Simulation summary

With TASK, we obtain for an O vacancy near the interface of GeO2 on Ge(001) (1.9 Å into the amorphous GeO2 from interface 1, at a site bonded to 2 Ge) (remark: one site in one model; shallow levels aren't counted) a stable charge across the gap of Ge of 0.00 e.

Calculations on a Ga atom (bonded to 6 O at 1.92 to 2.01 Å) in amorphous Ga-Zn oxide (Ga:Zn = 5:1) (defect-free, quenched sample 4) with r²SCAN with semicore states (remark: such values missed their lab check; a learned potential made the glass) yield a quadrupole coupling C_Q of ⁷¹Ga of -2.8 MHz.